HSE06, as a correction to r2SCAN+U+rVV10 run on (10-10)-oriented trigonal NiAsO3 surface (P-31m) finished: HSE06-calculated ionization energy (IE) = 6.98 eV, electron affinity (EA) from the HSE06 hybrid functional = 3.52 eV
HSE06, as a correction to r2SCAN+rVV10 run on (102)-oriented defect chalcopyrite Ga2ZnSe4 surface, atoms: as cut finished: HSE06-calculated ionization energy (IE) = 5.90 eV, electron affinity (EA) from the HSE06 hybrid functional = 3.35 eV
HSE06, as a correction to r2SCAN+U+rVV10 run on (001)-oriented tetragonal NiCs2O2 surface (I4/mmm) (remark: about 1.0 eV more on a face of like energy) finished: HSE06-calculated ionization energy (IE) = 4.24 eV, depth of the HSE06 conduction band edge below the vacuum level at the most stable surface = 0.06 eV
HSE06, with the vacuum from r2SCAN+rVV10 run on (10-12)-oriented hexagonal RbCdNO3Cl2 surface (P63/mmc) finished: HSE06-calculated ionization energy (IE) = 8.46 eV, depth of the HSE06 conduction band edge below the vacuum level at the most stable surface = 3.42 eV
HSE06, as a correction to r2SCAN+rVV10 run on (001)-oriented monoclinic ZrCuRbTe3 surface (P21/m) (remark: about 2.5 eV less on a face of like energy) finished: HSE06-calculated ionization energy (IE) = 4.96 eV, electron affinity (EA) from the HSE06 hybrid functional = 4.46 eV
HSE06, as a correction to r2SCAN+rVV10 run on CsNbSBr4 (C2), (100) surface finished: HSE06-calculated ionization energy (IE) = 7.51 eV, electron affinity (EA) from the HSE06 hybrid functional = 4.80 eV
HSE06, as a correction to r2SCAN+U+rVV10 run on (011)-oriented pseudobrookite TiFe2O5 surface finished: HSE06-calculated ionization energy (IE) = 7.13 eV, depth of the HSE06 conduction band edge below the vacuum level at the most stable surface = 3.57 eV
HSE06, as a correction to r2SCAN+rVV10 run on MgHg2CdTe4 (I-42m), (001) surface finished: HSE06-calculated ionization energy (IE) = 5.53 eV, electron affinity (EA) from the HSE06 hybrid functional = 4.42 eV
HSE06, as a correction to r2SCAN run on (0001)-oriented trigonal K2TeO3 surface (P-3) finished: HSE06-calculated ionization energy (IE) = 4.72 eV, electron affinity (EA) from the HSE06 hybrid functional = -0.04 eV
HSE06, as a correction to r2SCAN+rVV10 run on BiNb2O6F (Imma), (110) surface (remark: the crystal distorts in a learned potential) finished: HSE06-calculated ionization energy (IE) = 8.09 eV, electron affinity (EA) from the HSE06 hybrid functional = 4.53 eV
HSE06, as a correction to r2SCAN+rVV10 run on (001)-oriented tetragonal In2CuAsTe2 surface (I-4m2) finished: HSE06-calculated ionization energy (IE) = 5.06 eV, depth of the HSE06 conduction band edge below the vacuum level at the most stable surface = 4.43 eV
HSE06, as a correction to r2SCAN+rVV10 run on CaHgO2 (R-3m), (01-12) surface finished: HSE06-calculated ionization energy (IE) = 6.32 eV, electron affinity (EA) from the HSE06 hybrid functional = 2.50 eV
HSE06, as a correction to r2SCAN+rVV10 run on (101)-oriented orthorhombic Li2C2 surface (Immm) finished: HSE06-calculated ionization energy (IE) = 6.34 eV, electron affinity (EA) from the HSE06 hybrid functional = 1.66 eV
HSE06, as a correction to r2SCAN+rVV10 run on (100)-oriented monoclinic TaRbSBr4 surface (C2) finished: HSE06-calculated ionization energy (IE) = 7.39 eV, electron affinity (EA) from the HSE06 hybrid functional = 4.52 eV
HSE06, as a correction to r2SCAN+rVV10 run on ZrOTe (P4/nmm), (001) surface finished: HSE06-calculated ionization energy (IE) = 5.43 eV, electron affinity (EA) from the HSE06 hybrid functional = 4.26 eV
HSE06, as a correction to r2SCAN+rVV10 run on (010)-oriented triclinic MoFeO4 surface (P-1) finished: HSE06-calculated ionization energy (IE) = 5.24 eV, depth of the HSE06 conduction band edge below the vacuum level at the most stable surface = 3.34 eV